Simulation summary

B on Si's site next to P on Si's site in α-quartz SiO2 (P3221) (charge 0, C1 symmetry, atom: the defect's B, with 3 O as neighbours) was studied in DFT-r2SCAN, where its largest wavenumber from the one-atom partial Hessian (rest of the lattice frozen) equals 1115 1/cm, its second-highest vibrational wavenumber from the single-atom partial Hessian (all other atoms frozen) equals 1087 1/cm and its Einstein-oscillator wavenumber ν̃_E for one atom vibrating along its axis of smallest force constant in an otherwise rigid lattice equals 500 1/cm.
Within HSE06 at r²SCAN's lattice, O on C's site in 4H-SiC (P63mc) (4H polytype, charge 0, Cs symmetry, atom: the defect's O, with 2 Si as neighbours) is found to have a largest wavenumber from the one-atom partial Hessian (rest of the lattice frozen) of 800 1/cm.
Substitutional B complexed with substitutional Zn (B_Si–Zn_Si) in Si (charge -1, C3v symmetry, atom: the defect's B, with 3 Si as neighbours) was studied in DFT-r2SCAN, where its largest wavenumber from the one-atom partial Hessian (rest of the lattice frozen) equals 620 1/cm, its second-highest vibrational wavenumber from the single-atom partial Hessian (all other atoms frozen) equals 618 1/cm and its Einstein-oscillator wavenumber ν̃_E for one atom vibrating along its axis of smallest force constant in an otherwise rigid lattice equals 340 1/cm.